With r2SCAN+rVV10, we obtain for a C atom (in a molecule with no bond to the surface; bonded to 3 H and C; 3.5 Å above the adsorbate-free surface's top heavy atom; one of 2 alike) of intact adsorbed (3-aminopropyl)triethoxysilane on amorphous SiO2 bearing 4.1 silicon-bound CH3 groups per square nanometer (areal coverage of 0.69 per square nanometer) (remark: one small patch, and a learned potential made the glass) a bond length C-H of 1.09 Å and a bond length C-C of 1.51 Å.